Simulation summary

Task: estimate the MACE-MPA-0 (machine-learned potential) result for GeSi2O6 in C222 (at 6 GPa).
Answer: cell volume per atom 14.1 Å³ per atom

Q: What does GGA-PBE give for Ta₂NbCo₂ in P4/mbm?
A: The cell volume per atom is 15.2 Å³ per atom.

Task: estimate the rev-vdW-DF2 result for NbW₃S₈ in Cm (-3% uniaxial strain along [010]).
Answer: density of states within about 0.4 eV of the Fermi energy 0.331 states/eV per atom, ΔE vs. the undeformed cell 11.86 meV atom⁻¹ and uniaxial stress (tension positive) -7.079 GPa

Q: What does GGA-PBEsol give for shandite Co₃In₂S₂ (+2.25% shear strain between [0001] and [11-20])?
A: The average nearest-neighbor distance ⟨dNN⟩ is 2.279 Å, the shortest In–X distance (X in the first shell) is 2.620 Å and the longest In bond length in the first coordination shell is 2.719 Å.

Q: What does GFN1-xTB (tight binding) give for CSi3 in P3m1?
A: The cell volume per atom is 16.3 Å³ per atom.

Task: estimate the rVV10 result for alpha-tin(II) sulfide in Pnma (-2.4% biaxial strain in the (100) plane).
Answer: ΔE vs. the undeformed cell 8.129 meV atom⁻¹ and mean in-plane stress σ∥ (positive = tensile) -2.206 GPa

Task: estimate the GGA-PBE result for Al8P7As in Cm (remark: without LO-TO splitting).
Answer: highest Γ-point phonon frequency 425 1/cm

Q: What does GGA-PBEsol give for CaLa2HfZn4 in R-3m (+1% uniaxial strain along [0001])?
A: The average transverse strain is -0.241 %.

Task: estimate the PET-OMat-S (machine-learned potential) result for CoIr2Si6 in Immm.
Answer: cell volume per atom 14.7 Å³ per atom

Experiment gives HgO (P3221) a formation enthalpy of -89.54 kJ/mol (red hexagonal).
Q: What does DFT-LDA give for HgO in P3221 (remark: doubtful: it includes the strain energy of another functional's geometry)?
A: The E_f is -0.52 eV/atom.

Task: estimate the GGA-PBEsol result for SnSi₂ in Cm (on the lattice of GeSi2).
Answer: average nearest-neighbor distance ⟨dNN⟩ 2.312 Å and average Sn-site bond length (4 nearest neighbors) 2.474 Å

When FeSe (P4/nmm) is measured, the formation enthalpy is -75.3 kJ/mol, or -0.39 eV/atom (298 K).
Q: What does r2SCAN+rVV10 give for iron(II) selenide in P4/nmm (remark: not the ground state; doubtful)?
A: The E_f is -0.04 eV/atom.

Task: estimate the vdW-DF2 result for Hf₃GeO₈ in C2/m.
Answer: E_f -3.21 eV/atom

Q: What does GGA-PBE give for ordered Ta₀.₅Nb₀.₅C in P4/mmm (on the lattice of TaNbN2) (remark: doubtful)?
A: The average vF is 8.804 10⁵ m/s.

Q: What does GGA-PBE give for NaAg₃Li₄S₄ in P4̄3m?
A: The E_f is -0.79 eV/atom.

Task: estimate the GGA-PBE result for SrBi in Cmcm (at 6 GPa).
Answer: density of states within about 0.2 eV of the Fermi energy 0.607 states/eV per atom and average vF 4.772 10⁵ m/s

Task: estimate the HSE03 result for Sn₂ScTaO₆ in P4/mmm.
Answer: computed energy band gap 2.24 eV

Task: estimate the HSE06@PBE result for a two-dimensional (2D) nanosheet of gallium(II) selenide (+2.4% biaxial strain in its plane).
Answer: computed lowest direct bandgap 2.487 eV

Q: What does GGA-PBE give for LiAuO in I4/mmm?
A: The E_f is -0.99 eV/atom.

Q: What does GGA-PBEsol give for baddeleyite (zirconium dioxide) (-3% biaxial strain in the (001) plane)?
A: The longest O bond length in the first coordination shell is 2.275 Å and the strain along the (001) plane normal is 3.214 %.

Q: What does GGA-PBEsol give for a sheet of In5GaTe4Se2?
A: The E_vac − E_CBM is 3.95 eV.

Q: What does MACE-MPA-0 (machine-learned potential) give for TiMoN₂ in P6₃/mmc (-1% biaxial strain in the (0001) plane)?
A: The ΔE vs. the undeformed cell is 4.726 meV atom⁻¹ and the mean in-plane stress σ∥ (positive = tensile) is -7.809 GPa.

Q: What does GGA-PBE give for Be10ZnCdO12 in P1?
A: The lattice parameter along the a axis is 5.389 Å, the lattice constant b is 5.390 Å, the c-axis lattice parameter is 7.688 Å, the volumetric mass density is 3.922 g/cm³, the average nearest-neighbor distance ⟨dNN⟩ is 1.676 Å and the shortest Be–X distance (X in the first shell) is 1.569 Å.

Q: What does DFT-LDA give for PbHgS2 in R-3m (on the lattice of CdHgS2)?
A: The computed energy band gap is 0.00 eV.

Task: estimate the r2SCAN meta-GGA result for RuCo₃NiSi₁₀ in Imm2 (+3% biaxial strain in the (001) plane, other dimensions held).
Answer: density of states within about 0.4 eV of the Fermi energy 0.373 states/eV per atom and mean in-plane stress σ∥ (positive = tensile) 11.09 GPa

Task: estimate the WC result for a two-dimensional (2D) nanosheet of GST124.
Answer: lowest optical phonon frequency at Γ (imaginary shown as negative) 35.05 1/cm

Task: estimate the MACE-MPA-0 (machine-learned potential) result for Ag2Ga2SeS3 in Cm (P1 order with 67% unlike pairs).
Answer: energy relative to the ordered C2 structure 29.58 meV atom⁻¹

Q: What does GLLB-SC give for chalcopyrite zinc tin phosphide?
A: The harmonic mean of the directional hole effective masses is 0.190 m₀.

Task: estimate the WC result for L12 Ni₃Ge (remark: without LO-TO splitting).
Answer: highest Γ-point phonon frequency 271 1/cm

Task: estimate the GGA-PBEsol result for BaPbZr₂O₆ in Amm2 (+4.5% biaxial strain in the (001) plane).
Answer: ΔE vs. the undeformed cell 47.97 meV atom⁻¹ and mean in-plane stress σ∥ (positive = tensile) 11.24 GPa

Q: What does PW91 give for PbGeSTe in Pmmn (remark: doubtful: it includes the strain energy of another functional's geometry)?
A: The E_f is -0.29 eV/atom.

Q: What does HSE06 hybrid DFT give for a two-dimensional (2D) nanosheet of Cd₂AsI?
A: The computed lowest direct bandgap is 0.965 eV.